Computed values

hydrogenated a-SiCN containing 39 atom % H (Si36N22C28H54 supercell), reaction Si-H + NH3 → Si-NH2 + H2 of one molecule with one Si-H bond, at one 1.5 Å bond picked for a low transition state, with the attacked Si bonded to 2 H, 1 N and 1 C, and the leaving H to 1 Si by PBE0-D3(BJ) on r2SCAN+rVV10 geometries (remark: not checked against measurements; the glass is a bond-switching model) -> E(pre-reaction complex) − E(empty glass) − E(free molecule) -0.38 eV
porous organosilicate glass (SiCOH) with two methyl groups to three Si (modelled as Si27C18O45H54), reaction Si-CH3 + H2 → Si-H + CH4 of one molecule with one Si-CH3 bond, at one 1.83 Å bond picked as typical, with the attacked Si bonded to 3 O and 1 C, and the leaving C to 3 H and 1 Si at angles of 110°, 110° and 112° to the bond by rev-vdW-DF2 on r2SCAN+rVV10 geometries (remark: not checked against measurements; the glass is a bond-switching model) -> E(pre-reaction complex) − E(empty glass) − E(free molecule) -0.10 eV